RbCoF6 in R-3m, No. 166 (on the lattice of RbIrF6) was studied in HSE06, where its computed Eg equals 2.63 eV.
Ta3NbW2Ag2 in Pmm2, No. 25 was studied in HSE06, where its computed Eg equals 0.00 eV.
ordered Ti0.25Hf0.75B in Pmm2, No. 25 was studied in HSEsol+SOC, where its computed Eg equals 0.00 eV.
In2AlGa2P4As in Cm, No. 8 was studied in LDA, where its computed Eg equals 1.01 eV.
SrCaN12 in F222 was studied in HSE06, where its computed Eg equals 4.88 eV.
Within HSEsol, BeHg3S2Te2 in R3m is found to have a computed Eg of 0.00 eV.
Within HSE06, MgSO4 in Pmn21 is found to have a computed Eg of 7.90 eV.
La2S3 (lanthanum sulfide) in P-3m1, No. 164 was studied in DSH, where its computed Eg equals 3.51 eV. When La2S3 (phase not stated) is measured, the band gap is 2.91 eV.
Li2InBS4 in I-4, No. 82 was studied in HSE06, where its computed Eg equals 4.13 eV.
Cd3S2Se in Immm (at 0.5 GPa) was studied in HSE06, where its computed Eg equals 0.70 eV.
Within HSE06, RbAuO2 in Cmcm, No. 63 is found to have a computed Eg of 3.24 eV.
Within LDA, Pd5Hf in Cmmm, No. 65 is found to have a computed Eg of 0.00 eV.
Within r2SCANh, InO (indium monoxide) in I4/mmm, No. 139 is found to have a computed Eg of 1.64 eV.
Within HSE06, CuAgCl2 in P-4m2, No. 115 is found to have a computed Eg of 2.07 eV.
Within r2SCAN+D3(BJ), ordered Cs0.5Rb1.5Se in P-4m2, No. 115 is found to have a computed Eg of 2.11 eV.
Within r2SCAN+D4, AgSbO3 (silver antimonate) in C2/m, No. 12 is found to have a computed Eg of 0.61 eV. In experiments on AgSbO3 (phase not stated), the band gap is 2.4 eV.